tetragonal Ba2SnTiO6 (space group P4/mmm), -3% isotropic strain within the (001) plane / DFT-PBE (remark: doubtful) / reciprocal of the direction-averaged inverse hole effective mass: 1.387 m₀ / E_strained − E_unstrained: 25.38 meV atom⁻¹
2H-AgInO2 (space group P63/mmc), -1% biaxial strain in the (0001) plane / DFT-r2SCAN (remark: doubtful) / reciprocal of the direction-averaged inverse hole effective mass: 1.696 m₀
monoclinic GeZr2TiO8 (space group C2/m) / DFT-PBE / reciprocal of the direction-averaged inverse hole effective mass: 1.852 m₀
monoclinic Sr2HfSnO6 (space group C2/m), 8 GPa / DFT-PBEsol (remark: doubtful) / reciprocal of the direction-averaged inverse hole effective mass: 2.076 m₀